According to PBEsol, cobalt on the iron site (site 1 of 3) in YFe3 [R-3m] (3.7% Co substitution) has a density of states within about 0.4 eV of the Fermi energy of 1.035 states/eV per atom, an electron spin polarization in an energy window around EF of -12.63 %, a total magnetic moment per cell of 43.94 μ_B and a largest atomic spin magnetic moment of 2.044 μ_B.
At the PBE level, a neutral germanium-on-platinum antisite in PtNiGeSi [P2_1/m] (32-atom supercell) shows a density of states within about 0.4 eV of the Fermi energy of 0.384 states/eV per atom.
According to PET-MAD-S 1.6 (machine-learned potential), a neutral Si vacancy (site 2 of 4) in TiTaSi4 [Amm2] (30-atom cell, from the pure elements) has a formation energy E_f of 0.00 eV.
According to r2SCAN+rVV10, Ti4C3N [Pm-3m] has a longitudinal sound speed in the polycrystalline material of 10.52 km s⁻¹, a transverse sound velocity vt of the polycrystalline aggregate of 6.476 km s⁻¹ and a Debye temperature ΘD from the average sound velocity of 990.8 K.
At the PET-OMat-S (machine-learned potential) level, a neutral tantalum vacancy in cubic perovskite KTaO3 (35-atom cell, chemical potentials of the pure elements) shows a formation energy E_f of 17.64 eV.
According to PBEsol, BAl2InSb2As2 [Amm2] has a ΔEf of 0.08 eV per atom.
At the LDA level, a neutral silicon vacancy (site 6 of 13) in GeSi13 [R3m] (42-atom supercell, Si-rich conditions) (remark: doubtful: it includes the strain energy of another functional's geometry) shows a formation energy E_f of 3.91 eV.
According to WC, the (110) surface of PbLi2Sn [Fm-3m] (7.4 Å film) has an electron work function of 3.98 eV.
According to LDA, a thin film exposing the (101) face of RuNiSi4 (≈13-Å-thick layer, film plane {111} in the underlying cubic frame, outermost Si exchanged for Al) has an electron work function of 4.25 eV.
According to LDA, the (110) face of orthorhombic tridymite (SiO2) [C222_1] (13.1 Å slab) has an ionization potential of 7.25 eV. In experiments on SiO2 (amorphous), the ionisation energy is 9.4 eV.
According to r2SCAN, ordered Hf0.5Zr0.25Ti0.25N [C2/m] has a ΔEf of -1.89 eV per atom.
According to rVV10, arsenic on the sulfur site (site 3 of 3) in ordered GaSe0.625S0.375 [P3m1] (site fraction 1/9) (remark: doubtful) has a total magnetic moment per cell of 0.121 μ_B and a largest atomic spin magnetic moment of 0.022 μ_B.
At the SevenNet-l3i5 (machine-learned potential) level, silicon on the boron site in chalcopyrite CuBS2 (site fraction 1/8) shows a substitutional energy of -0.28 eV.
According to PBE+D3, wurtzite ZnS [P6_3mc] (remark: doubtful: it includes the strain energy of another functional's geometry) has a ΔEf of -0.92 eV per atom. As measured, ZnS (phase not stated) has a formation enthalpy of -206 kJ/mol (298 K).
At the r2SCAN level, ordered Ga0.25Al0.75As [Amm2] shows a mean atomic volume of 22.9 A^3/atom.
According to MACE-MPA-0 (machine-learned potential), a neutral niobium vacancy in rhombohedral KNbO3 (35-atom cell, chemical potentials of the pure elements) (remark: doubtful) has a formation energy E_f of 15.22 eV.
According to vdW-DF2, a sheet of 3R-MoS2 [R3m] (2 layers) has an energy of cleavage of 0.33 J/m2.
According to PW91, ordered Al0.5In0.5GaS3 [R3] has a harmonic average of the effective mass of holes over crystal directions of 0.651 m₀ and an energy relative to the composition-weighted average of InGaS3 and AlGaS3 in their R3c forms of 1.492 meV per atom.
According to SevenNet-0 (machine-learned potential), W2MoSi6 (100) [C2/m] (5.9 Å slab) has a specific surface energy of 1.83 J/m2.
At the PBEsol level, Sc2Ta2Al3 [Cmmm] shows a density of states within about 0.4 eV of the Fermi energy of 0.555 states/eV per atom.
According to PBE, the (010) surface of PtNiSi2 [Pmc21] (5.9 Å film) has an average nearest-neighbor distance ⟨dNN⟩ of 2.325 Å, a film thickness (nucleus to nucleus) of 4.608 Å and a shortest interatomic distance d_min of 2.300 Å.
At the r2SCAN+rVV10 level, a sheet of PbSnO2 [P21/m] (2 layers) shows an ionization potential of 4.39 eV.
According to PBE, the (11-20) surface of GdInN2 [R-3m] (7.0 Å film) has a largest atomic spin magnetic moment of 6.764 μ_B.
At the PBE level, the (10-10) surface of PdNiBi2 [P-3m1] (3.7 Å film) shows an electron work function of 4.58 eV.
At the optB86b-vdW level, an atomically thin sheet of AlVSe4 [P2/m] (1L) shows an electron spin polarization in an energy window around EF of 32.37 % and a largest atomic spin magnetic moment of 0.169 μ_B.
At the PBE level, ordered Hf0.5Ti0.5O2 [Pc] shows a shortest interatomic distance d_min of 1.841 Å.
At the optB88-vdW level, ordered Ga0.5Al0.5BN2 (11-20) [P3m1] (7.2 Å slab) (remark: doubtful: it includes the strain energy of another functional's geometry) shows a specific surface energy of 1.00 J/m2.
At the r2SCAN level, Fe3Co2 (0001) [R-3m] (8.2 Å slab) shows an electron work function of 4.43 eV.
At the LDA level, an atomically thin sheet of GeI2 [R-3m] (1L) shows an ionization potential of 5.85 eV.
According to PBE, silver on the platinum site in CoPtAl2 [P4/mmm] (site fraction 1/8) has a density of states within about 0.4 eV of the Fermi energy of 0.379 states/eV per atom, an electron spin polarization in an energy window around EF of 3.61 %, a total magnetic moment per cell of 6.152 μ_B and a largest atomic spin magnetic moment of 0.836 μ_B.
According to PBEsol, a neutral silver-on-cesium antisite in Cs2ScAgCl6 [Fm-3m] (30-atom cell, chemical potentials of the pure elements) has a formation energy E_f of 4.28 eV.
According to PBEsol, HfTi2O6 [C2] has a calculated largest Eg near the Fermi energy of 3.791 eV and a calculated HOMO-LUMO energy gap ΔEHL of 3.791 eV.